crystal, space group, method, incompressibility [GPa]
Co11Pd3, P3m1, MACE-MPA-0 (machine-learned potential), 192